{"formula": "FeRuO4", "sg": "I41md", "xc": "DFT (r2SCAN)", "mass per unit volume [g/cm^3]": 5.92, "decomposition energy (negative if stable) [meV/atom]": -10, "cohesive energy per atom [eV atom⁻¹]": 5.05}
{"formula": "nickel zinc boride (Ni2ZnB)", "sg": "#63", "xc": "DFT (r2SCAN)", "mass per unit volume [g/cm^3]": 8.12, "decomposition energy (negative if stable) [meV/atom]": 158, "cohesive energy per atom [eV atom⁻¹]": 4.37, "electronic DOS g(EF) [per eV per atom]": 0.49}
{"formula": "CsCl-type IrAl", "xc": "DFT-PBE", "mass per unit volume [g/cm^3]": 13.27, "decomposition energy (negative if stable) [meV/atom]": -293, "cohesive energy per atom [eV atom⁻¹]": 6.31, "electronic DOS g(EF) [per eV per atom]": 0.21, "expt.": "density 13.709 g/cm³ (X-ray)"}
{"formula": "Li2S2", "sg": "Pnma", "xc": "DFT (r2SCAN)", "mass per unit volume [g/cm^3]": 1.63, "cohesive energy per atom [eV atom⁻¹]": 3.32}
{"formula": "Li4PbO4", "sg": "Cmcm", "xc": "DFT (r2SCAN)", "mass per unit volume [g/cm^3]": 5.08, "decomposition energy (negative if stable) [meV/atom]": -13, "cohesive energy per atom [eV atom⁻¹]": 4.02, "expt.": "density 4.98 g/cm³ (orthorhombic)"}
{"formula": "lithium manganese oxide (LiMnO2)", "sg": "#88", "xc": "DFT (r2SCAN)", "mass per unit volume [g/cm^3]": 4.29, "decomposition energy (negative if stable) [meV/atom]": 32, "cohesive energy per atom [eV atom⁻¹]": 4.79, "expt.": "LiMnO2 (orthorhombic, Pmmn): density 4.2 g/cm³"}
{"formula": "Re3S2Br5", "sg": "#146", "xc": "r²SCAN+rVV10", "mass per unit volume [g/cm^3]": 5.79, "cohesive energy per atom [eV atom⁻¹]": 4.30}
{"formula": "half-Heusler SmPtSb", "xc": "DFT-PBE", "mass per unit volume [g/cm^3]": 10.31, "decomposition energy (negative if stable) [meV/atom]": -129}
{"formula": "potassium platinum arsenide (K2PtAs2)", "sg": "#65", "xc": "r²SCAN+rVV10", "mass per unit volume [g/cm^3]": 5.19, "cohesive energy per atom [eV atom⁻¹]": 3.34, "electronic DOS g(EF) [per eV per atom]": 0.603}
{"formula": "RbSbSe2", "sg": "#166", "xc": "DFT (r2SCAN)", "mass per unit volume [g/cm^3]": 4.88, "decomposition energy (negative if stable) [meV/atom]": 61, "cohesive energy per atom [eV atom⁻¹]": 2.85}
{"formula": "Ba2SrTeO6", "sg": "#148", "xc": "DFT (r2SCAN)", "mass per unit volume [g/cm^3]": 6.12, "decomposition energy (negative if stable) [meV/atom]": -45, "cohesive energy per atom [eV atom⁻¹]": 5.08}
{"formula": "copper manganese fluoride (Cu5Mn4F18)", "sg": "#14", "xc": "DFT (r2SCAN)", "mass per unit volume [g/cm^3]": 4.47, "decomposition energy (negative if stable) [meV/atom]": 1, "cohesive energy per atom [eV atom⁻¹]": 4.10}
{"formula": "Cu2B2CS2", "sg": "#87", "case": "spin-restricted", "xc": "DFT-PBE", "mass per unit volume [g/cm^3]": 3.47, "cohesive energy per atom [eV atom⁻¹]": 4.84}
{"formula": "iridium tin boride (Ir6Sn5B2)", "sg": "#189", "xc": "DFT-PBE", "mass per unit volume [g/cm^3]": 13.35, "decomposition energy (negative if stable) [meV/atom]": -6, "cohesive energy per atom [eV atom⁻¹]": 5.83, "electronic DOS g(EF) [per eV per atom]": 0.23}
{"formula": "antiperovskite Rb3OBr", "xc": "r²SCAN+rVV10", "mass per unit volume [g/cm^3]": 3.66, "decomposition energy (negative if stable) [meV/atom]": 24, "cohesive energy per atom [eV atom⁻¹]": 2.82}
{"formula": "BaCa3Se4", "sg": "P-3m1", "xc": "DFT (r2SCAN)", "mass per unit volume [g/cm^3]": 4.12, "cohesive energy per atom [eV atom⁻¹]": 4.52}
{"formula": "yttrium rhodium telluride (YRhTe)", "sg": "#216", "xc": "DFT (r2SCAN)", "mass per unit volume [g/cm^3]": 7.72, "decomposition energy (negative if stable) [meV/atom]": -33, "cohesive energy per atom [eV atom⁻¹]": 5.18}
{"formula": "NaAlS2", "sg": "R-3m", "xc": "DFT (r2SCAN)", "mass per unit volume [g/cm^3]": 2.66, "decomposition energy (negative if stable) [meV/atom]": 41, "cohesive energy per atom [eV atom⁻¹]": 4.02}
{"formula": "lithium nitride (LiN)", "sg": "#119", "xc": "DFT (r2SCAN)", "mass per unit volume [g/cm^3]": 1.81, "decomposition energy (negative if stable) [meV/atom]": 29, "cohesive energy per atom [eV atom⁻¹]": 3.54, "electronic DOS g(EF) [per eV per atom]": 0.19}
{"formula": "BaCr(BO3)(CO3)", "sg": "#161", "xc": "DFT-PBE", "mass per unit volume [g/cm^3]": 4.11, "decomposition energy (negative if stable) [meV/atom]": 55, "cohesive energy per atom [eV atom⁻¹]": 6.07}
{"formula": "Na2FeO(PO4)", "sg": "#60", "xc": "DFT (r2SCAN)", "mass per unit volume [g/cm^3]": 3.33, "cohesive energy per atom [eV atom⁻¹]": 4.90}
{"formula": "potassium platinum telluride (K2PtTe)", "sg": "#63", "xc": "r²SCAN+rVV10", "mass per unit volume [g/cm^3]": 5.61, "decomposition energy (negative if stable) [meV/atom]": 171, "cohesive energy per atom [eV atom⁻¹]": 3.35}
{"formula": "CrMnSb", "sg": "F-43m", "xc": "r²SCAN+rVV10", "mass per unit volume [g/cm^3]": 6.36, "decomposition energy (negative if stable) [meV/atom]": 73, "cohesive energy per atom [eV atom⁻¹]": 3.42, "electronic DOS g(EF) [per eV per atom]": 0.29}
{"formula": "InCrBr3", "sg": "P21/c", "xc": "r²SCAN+rVV10", "mass per unit volume [g/cm^3]": 4.80, "decomposition energy (negative if stable) [meV/atom]": 3, "cohesive energy per atom [eV atom⁻¹]": 3.05}